Computed values

According to harmonic transition-state theory on r²SCAN+rVV10//rev-vdW-DF2, the reaction of adsorbed Al(CH$_{3}$)$_{3}$Cl with adsorbed MoCl$_{4}$ to form adsorbed Al(CH$_{3}$)$_{2}$Cl and Mo(CH$_{3}$)Cl$_{4}$ on Mo(110) (remark: the same calculation in rev-vdW-DF2 missed its lab check on barriers; a pose with a barely broken bond is lower; only an estimate, as no saddle converged; a reactant or product has no intact minimum) has a log10 of the forward rate constant in s⁻¹ (200 °C, per site at unit coverages) of 13.0, a log10 of the forward rate constant in s⁻¹ (300 °C, per site at unit coverages) of 13.1 and a log10 of the forward rate constant in s⁻¹ (400 °C, per site at unit coverages) of 13.1.

According to r²SCAN on HSE06 geometries, C$_{O}$ in α-quartz SiO$_{2}$ (charge -1, spin 1/2, about C1 symmetry, nucleus: O with 2 Si at 1.60 to 1.62 Å, 3.49 Å from the atom with the most spin) has a quadrupole coupling eQVzz/h of ¹⁷O of -5.33 MHz and a net spin on the atom (in its Voronoi cell) of 0.010 electrons.

According to RPBE, C$_{Si}$ in LuSi (Cmcm, #63) (remark: not checked against measurements) has a formation energy relative to that of C's most stable site (extreme Lu-rich limit, where a native defect costs no energy) of 0.00 eV, a formation energy relative to that of C's most stable site (extreme Si-rich limit, where a native defect costs no energy) of 2.31 eV and a formation energy relative to that of C's most stable site (chemical potentials midway between their two extremes) of 0.76 eV.

According to transition-state theory on r²SCAN+rVV10, the reaction [C2H5O]* + Hf(NMe2)4 → NMe2* + [C2H5O]Hf(NMe2)3 (Hf(NMe2)4 = tetrakis(dimethylamido)hafnium) at a full inhibitor layer of ethanol (bound by EtOH + OH* → C2H5O* + H2O; 4.7 per nm²), less one molecule per cell, on amorphous Ta2O5 with 4.7 OH per nm² (1.27 nm² cell, gas at 10 Pa) (remark: not checked against measurements; in the adsorbed product the ligand only bridges to the surface; no saddle was found; one patch of a glass that a learned potential made; the products lie above the transition state; the slab has a lower form; with estimated vibrations) has a log10 of the net rate per site in s⁻¹, ignoring competing reactions (150 °C) of 4.0, a log10 of the net rate per site in s⁻¹, ignoring competing reactions (250 °C) of 4.0 and a log10 of the net rate per site in s⁻¹, ignoring competing reactions (350 °C) of 3.9.

At the RPA@r²SCAN on r²SCAN+rVV10 geometries level, a 180° domain wall of (100) orientation in HfO$_{2}$ in its polar orthorhombic Pca2_1 structure (with the tetragonal pattern reversed and the polar layers in register) (remark: not checked against measurements; in a short cell, with convergence untested) shows a wall energy of 282 mJ/m² and a barrier for the whole wall to move one step (with oxygen crossing the cation plane) of 36.0 mJ/m².

According to r2SCAN, an O atom (bonded to 3 In and 1 Ga; 3.14 Å from the defect) at an O vacancy holding one H (charge -1; as H on metal; the missing O was bonded to 1 In, 1 Ga and 1 Zn; nearest metals Zn at 1.5 Å, Ga at 1.9 Å, In at 2.2 Å, Zn at 2.7 Å and In at 3.1 Å) in underdense amorphous InGaZnO$_{4}$ of density 5.24 g/cm³ (remark: such values missed their lab check; a learned potential made the glass; metals trap two of the electrons, and in HSE06 such forms are almost never as stable as charge +1) has a quadrupole coupling C_Q of ¹⁷O of -2.16 MHz and a field-gradient asymmetry η of 0.66.

At the HSE06 ΔSCF on r²SCAN+rVV10 geometries level, a surface N atom (bonded to 2 H and Si, and to Ga of the adsorbate; donating an H bond to N; level with the adsorbate-free surface's top heavy atom) beside intact adsorbed GaMe3 on β-Si3N4(0001) with 6.0 NH2 and 6.0 NH per nm² (coverage 0.67 per nm²) (remark: its lab check passed, but had no case like this) shows a core-level N 1s binding energy (from the vacuum level of the adsorbate-free surface, calibrated to one measured line) of 402.57 eV and a core-level N 1s binding-energy shift (relative to the substrate's own line) of 2.13 eV.

According to ωB97M-V//ωB97X-D3(BJ), the gas-phase dissociation ZrF4(NCMe) → ZrF4 + MeCN (NCMe: acetonitrile) (remark: not checked against measurements) has a bond dissociation energy at 0 K of 0.76 eV.

According to r²SCAN-D4/SMD//B3LYP-D4, the attack of HF$_{2}$⁻, accompanied by NH$_{4}$⁺, that cleaves the Si–O bond of Si(OSiH$_{3}$)(OH)$_{2}$-OSiH$_{3}$ (a molecular model of SiO$_{2}$) in water (reactants plus 3 explicit H2O, preformed etchant complex conc. 1 M, associative mechanism) (remark: this method missed its lab check) has a Gibbs energy of the reactant complex relative to the separated reactants (25 °C) of 8.1 kJ/mol, a Gibbs energy of the first transition state relative to the separated reactants (Si-F forms, 25 °C) of 49.0 kJ/mol, a Gibbs energy of the first intermediate relative to the separated reactants (adduct, 25 °C) of 25.3 kJ/mol, a Gibbs energy of the second intermediate relative to the separated reactants (adduct, 25 °C) of 32.3 kJ/mol and a Gibbs energy of the product complex relative to the separated reactants (25 °C) of 10.9 kJ/mol.

At the r2SCAN level, F-43m 3C-SiC with B impurities filling 3.12% of the Si sites (N_B = 1.5×10²¹ cm⁻³) (ordered array of charge-neutral dopants, undoped r2SCAN cell parameters, dopant point group -43m) (remark: not checked against measurements) shows a mean nearest-neighbor distance of B of 1.769 Å, a displacement of B from the lattice site of 0.00 Å and a mean nearest-neighbor distance of the replaced atom in the undoped host of 1.887 Å.

At the harmonic transition-state theory on optB88-vdW//rev-vdW-DF2 level, the surface reaction SiHF_ads → SiF_ads + H_ads on Ti$_{5}$Si$_{3}$(0001), Si/Ti termination (remark: the same calculation in rev-vdW-DF2 missed its lab check on barriers; the program warned about an electronic state; the barrier may be too low, as DFT didn't follow the whole path) shows a log10 of the forward rate constant in s⁻¹ (200 °C) of 5.0, a log10 of the forward rate constant in s⁻¹ (300 °C) of 6.4, a log10 of the forward rate constant in s⁻¹ (400 °C) of 7.3 and a log10 of the backward rate constant in s⁻¹ (300 °C, per site at unit coverages) of 1.0.

At the r2SCAN level, Ge:Sn (Fd-3m, [Sn] = 3.4×10²⁰ cm⁻³, 0.781% of Ge sites) (ordered array of charge-neutral dopants, undoped r2SCAN cell parameters, dopant point group -43m) (remark: not checked against measurements) shows a mean nearest-neighbor distance of Sn of 2.583 Å, a displacement of Sn from the lattice site of 0.00 Å and a mean nearest-neighbor distance of the replaced atom in the undoped host of 2.458 Å.

At the r²SCAN+rVV10//rev-vdW-DF2 level, SiHOH(ads) → OH(ads) + SiH(ads) on Ru(10-11) (remark: not checked against measurements) shows a reaction energy (each species adsorbed separately) of -0.15 eV.

At the G₀W₀@r²SCAN + r²SCAN+rVV10 relaxation energies level, Mo$_{i}$ in zinc-blende GaSb (remark: an unsure finite-size correction; a lower state may be missing; spin-orbit coupling matters here, and is left out; less sure for a partly filled d or f shell; not converged with the cell's size; not checked against measurements) shows a transition level above valence band (+1/0) of 0.39 eV.

According to PW6B95-D3(BJ)//ωB97X-D3(BJ), the gas-phase ligand-exchange reaction InF3 + SiH2Cl2 → InClF2 + SiH2ClF (remark: not checked against measurements) has a reaction enthalpy at 298 K of -106.2 kJ/mol.

According to rev-vdW-DF2 with HSE06 band edges, Cl$_{i}$ in ceria (CeO$_{2}$) (μ$_{i}$ = μ$_{i}$(pure element) for every species) (remark: a lower state may be missing; not checked against measurements) has a formation energy with Fermi level in mid gap of 3.21 eV and a most stable charge with Fermi level in mid gap of -1 e.

According to ωB97M-V//r²SCAN+rVV10, the reaction C5H13O2Si* + H* → C3H8 + C2H6O2Si* at a full inhibitor layer of trimethoxy(propyl)silane (bound by Si(nPr)(OMe)3 + H* → SiC5H13O2* + CH4O; 2.3 per nm²) on hydroxylated (-111) surface of monoclinic ZrO$_{2}$, with 4.5 bridging OH groups per nm² (1.33 nm² periodic slab model) (remark: r2SCAN+rVV10 missed its lab check on layers' densities and losses; other bonds change too) has a reaction energy (to the separated products) of 0.85 eV.

According to HSE06, the (As$_{Si}$ + Pt$_{Si}$) complex in diamond cubic Si (Fd-3m, #227) (charge 0, spin 1/2, about Cs symmetry, nucleus: As with 3 Si at 2.37 to 2.38 Å and 1 Pt at 2.43 Å, part of the defect, 2.43 Å from the atom with the most spin) (remark: the isotropic part lacks core polarization; in a test radical the isotropic part was over 25% off the all-electron value) has an isotropic ⁷⁵As hyperfine coupling a of -44.5 MHz and an axial ⁷⁵As hyperfine coupling b (A∥ = a + 2b) of -1.85 MHz.

According to scalar-relativistic r²SCAN, a free pair of neutral sodium and rubidium atoms (lowest-energy electronic solution found, head-on encounter, energy as E$_{CM}$) (remark: not checked against measurements) has a distance of closest approach (at 1000 eV) of 0.4726 Å and a distance of closest approach (at 3000 eV) of 0.3087 Å.

At the HSE06 on r²SCAN geometries level, a Zn atom (bonded to 4 O at 1.93 to 2.11 Å) (the higher in coupling of 2 such) in amorphous oxide with a metal composition of In:Ga:Zn = 1:1:2 (pristine structure from quench run 2) (remark: such values missed their lab check; a learned potential made the glass; the sign means little, as η is near 1) shows a quadrupole coupling C_Q of ⁶⁷Zn of 20.2 MHz.

According to PBEsol + dilute-defect thermodynamics, Si on Ni's site in Ni3Si (Pm-3m) (remark: not checked against measurements) has an effective formation energy at low temperature (stoichiometric crystal) of 1.21 eV.

At the r²SCAN-D4//ωB97X-D3(BJ) level, the gas-phase dissociative electron attachment e⁻ + SnMeF2 → SnF2⁻ + CH3 (remark: not checked against measurements) shows a thermochemical threshold energy at 0 K of -0.41 eV.

According to vdW-DF2, NEt3 adsorbed on bare Cu(111) (intact molecule, surface coverage 1.14 nm^-2) (remark: the same calculation in r2SCAN+rVV10 missed its lab check) has an adsorption energy (negative if bound) of -0.57 eV.

According to r2SCAN, an In atom (bonded to 5 O; 2.68 Å from the defect) at an O vacancy holding one H (charge -1; as H on metal; the missing O was bonded to 3 In; nearest metals In at 1.5 Å, In at 2.2 Å, Ga at 2.5 Å, In at 2.7 Å and In at 3.5 Å) in amorphous oxide with a metal composition of In:Ga:Zn = 3:1:2 (remark: not checked against measurements; a learned potential made the glass; it may ionize in a larger cell; metals trap two of the electrons, and in HSE06 such forms are almost never as stable as charge +1; includes a lasting rearrangement of the glass; without the cell's charged background, about 0.2 eV higher per unit of positive charge; with the core hole its sign may differ) has an initial-state In 1s binding-energy shift (relative to its element's mean in the defect-free film) of -0.23 eV and an initial-state In 1s binding-energy shift (relative to the same atom without the defect) of -0.16 eV.

According to rev-vdW-DF2, the dissociation of adsorbed SiClN(CH$_{3}$)$_{2}$ into adsorbed SiN(CH$_{3}$)$_{2}$ and adsorbed Cl on the Ru/Si-terminated (110) surface of CsCl-type RuSi has a Si-Cl distance in the transition state (breaking bond) of 2.56 Å, a magnitude of the transition state's imaginary frequency (rigid slab) of 109 cm-1, a net Bader charge on the adsorbate in the transition state of 0.11 e and a zero-point correction to the forward barrier of -0.05 eV.

According to LAK on r²SCAN geometries, an O atom (bonded to 3 In and 1 Ga at 2.04 to 2.24 Å) in amorphous InGaO_x (In/Ga = 2/1) (pristine structure from quench run 2) (remark: such values missed their lab check; a learned potential made the glass; the sign means little, as η is near 1) has a quadrupole coupling C_Q of ¹⁷O of 2.18 MHz.

At the PBE0-D3(BJ)//ωB97X-D3(BJ) level, dissociative electron attachment to gas-phase TiClBr$_{3}$ yielding TiClBr$_{2}$⁻ + Br (remark: not checked against measurements) shows a thermochemical threshold energy at 0 K of 0.95 eV.

According to LAK, H_i in a supercell of a-Al$_{2}$O$_{3}$ between TiN(001) electrode slabs with an added 5.2 O per nm² (8.4 Å from the electrode's outer plane at interface 1, in the amorphous Al$_{2}$O$_{3}$, 8.6×10¹³ per cm²) (remark: one site in one model; a lone defect's would differ; only one void was searched; not checked against measurements) has a formation energy at the electrode's Fermi level (against H2 molecules) of -0.08 eV.

At the rev-vdW-DF2 level, 2L-HfS$_{2}$ (antiparallel, AbC AcB → AbC BaC sliding) (biaxially strained by +2%, stacking written from the bottom layer up, anion sites capitalized) (remark: not checked against measurements; sensitive to the choice of valence shells) shows an energy of a shear domain wall (Frenkel-Kontorova model) of 0.648 eV/nm, an energy of a tensile domain wall (Frenkel-Kontorova model) of 0.985 eV/nm and a width of a tensile domain wall (Frenkel-Kontorova model) of 7.11 nm.

According to PBE0-D3(BJ)//ωB97X-D3(BJ), dissociative electron attachment to gas-phase SiF$_{2}$(NCO) yielding SiF(NCO)⁻ + F (remark: not checked against measurements) has a thermochemical threshold energy at 0 K of 3.74 eV.

According to r²SCAN+rVV10, the reaction Si-N + H2 → Si-H + H-N of one molecule with one Si-N bond in Si$_{44}$N$_{62}$H$_{26}$ supercell representing amorphous SiN:H with 20 at% H (3-bond average, typical sites) (remark: barely checked against measurements; the glass is a bond-switching model; probably about 0.2 eV too low, to judge by coupled cluster on molecules; at some sites the attacked bond doesn't fully break) has a transition-state energy (relative to the free gas and the empty glass) of 2.51 eV and an activation barrier (from the molecule's lowest state beside the bond) of 2.32 eV.

According to HISS + transition-state theory with a kT/h prefactor, a Ga dangling bond back-bonded to three N atoms near the interface of SiO$_{2}$ on the polar faces of GaN (0.7 Å into the GaN from interface 1, the Ga face, (0001), of GaN against SiO2, total charge 0, reaction: Ga• + H2 → Ga-H + H) (remark: one path at one site in one model; the released atom ends up bonded, not free; more than one step, with one saddle converged; the reactants have a lower arrangement; not checked against measurements) has a log10 of the zero-point-corrected forward rate per second (at 125 °C) of 6.0 and a log10 of the zero-point-corrected forward rate per second (at 400 °C) of 9.1.